{"compound": "tetragonal TaTi4W5", "space_group": "P4/mmm", "method": "r²SCAN", "electronic density of states near the Fermi level (within about 0.2 eV) [states/eV per atom]": 1.429, "C11 [GPa]": 260.8, "C12 [GPa]": 174.9, "C13 [GPa]": 186.5, "C33 [GPa]": 262.4, "C44 [GPa]": 46.52}
{"compound": "1T-tin diselenide", "space_group": "P-3m1", "system": "biaxially strained by -0.75% in the (10-10) plane", "method": "r2SCAN+rVV10", "electron effective mass [m₀]": 0.31, "expt.": "unstrained SnSe2 (trigonal, P-3m1): electron mass 0.4 m_e"}
{"compound": "alpha-carbon tetrafluoride", "system": "under an applied pressure of 2 GPa", "method": "GLLB-SC", "electron effective mass [m₀]": 0.75}
{"compound": "monoclinic C6H4BrNO", "space_group": "P2_1", "method": "DD-RSH-CAM", "calculated band-gap energy [eV]": 4.11}
{"compound": "α-cadmium sulfate", "method": "PBE0@PBE", "calculated lowest direct bandgap [eV]": 6.287}
{"compound": "hexagonal MgLaPd", "space_group": "P-62m", "method": "LAK", "remark": "doubtful: it includes the strain energy of another functional's geometry", "formation enthalpy [eV per atom]": -0.62}
{"compound": "tetragonal Sc6AlN7", "space_group": "I4/mmm", "system": "under an applied pressure of 6 GPa", "method": "N12", "electronic density of states near the Fermi level (within about 0.4 eV) [states/eV per atom]": 0.036}
{"compound": "tetragonal FePd2Rh", "space_group": "I-4m2", "method": "HSE", "calculated band-gap energy [eV]": 0.00}
{"compound": "Si6CSn4Ge", "space_group": "P1", "system": "at 6 GPa", "method": "r²SCAN", "volume per atom [Å³/atom]": 21.0}
{"compound": "tetragonal Ir3Au", "space_group": "I4/mmm", "method": "SCAN", "remark": "doubtful: it includes the strain energy of another functional's geometry", "formation enthalpy [eV per atom]": 0.42}
{"compound": "monoclinic Mo2WTe6", "space_group": "C2/m", "method": "optB88-vdW", "remark": "doubtful: it includes the strain energy of another functional's geometry", "formation enthalpy [eV per atom]": 0.01}
{"compound": "hexagonal CrAu3", "space_group": "P6_3/mmc", "system": "↑↓↑↓ spin order", "method": "rMS-RPBEl", "electronic density of states near the Fermi level (within about 0.4 eV) [states/eV per atom]": 0.508, "largest local magnetic moment (spin contribution) [μ_B]": 3.816, "total energy with respect to the solution started from parallel spins [meV per Cr atom]": -10.11}